## delafossite LuAgO2 [R-3m]
r2SCANh results
static permittivity: 10

## MnFeNi6 [I4/mmm]
r2SCAN meta-GGA results
largest atomic moment: 3.53 μB
magnetisation: 1.44 T
size of the spin polarisation at Fermi level: 30 %
lead of parallel spins over the best other order: 66 meV per magnetic atom

## DyMgGa [P6̄2m]
r2SCAN meta-GGA results
volume: 22 Å³/atom

## K₄Pr₂Se₂S₅ [P2]
r2SCAN meta-GGA results
energy of formation: -1.6 eV/atom

## MgIn₂P₄ [I4̄2d]
r2SCAN+rVV10 results
volume: 24 Å³/atom

## Tl2In2Ga2Te9 [P-4], temperature: 600, bands: hse06, carriers: electrons, doping: 19
r2SCAN's bands fitted to HSE06's (with spin-orbit coupling) results
band gap of the bands used, in HSE06 with spin-orbit coupling: 1.26 eV

## ThSb2O7 [Imma], (130) surface
r2SCAN meta-GGA results
remark: may be polar
surface energy: 1.5 J/m2

## Tl₂Ta₃NbO₁₁(130) [C222₁]
r2SCAN meta-GGA results
remark: perhaps lowered by a distortion
surface energy: 0.8 J/m2

## Mg₂SeS [P3m1], temperature: 300
Boltzmann equation in PET-MAD, on a structure that the potential relaxed and DFT didn't results
share of the lattice thermal conductivity that is tunnelling between modes at 300 K by the Boltzmann equation in a learned potential: 0.29 %
share of the heat-carrying phonons' scattering that is by four-phonon collisions at 300 K by the Boltzmann equation in a learned potential: 11.4 %
free path beyond which half of the heat is carried at 300 K by the Boltzmann equation in a learned potential: 73.8 nm
lattice thermal conductivity along a at 300 K by the Boltzmann equation in a learned potential: 21.67 W/(m K)
lattice thermal conductivity along b at 300 K by the Boltzmann equation in a learned potential: 21.67 W/(m K)
lattice thermal conductivity along c at 300 K by the Boltzmann equation in a learned potential: 15.53 W/(m K)

## anti-K2NiF4-type Ba₄Bi₂O(110)
r2SCAN+rVV10 results
surface energy: 0.6 J/m2

## Ga3B19N16 [P-3m1]
r2SCAN meta-GGA results
volume: 10 Å³/atom

## FeInO3 [Pnma]
r2SCAN+U results
largest atomic moment: 3.95 μB
magnetisation: 0.00 T
lead of parallel spins over the best other order: -183 meV per magnetic atom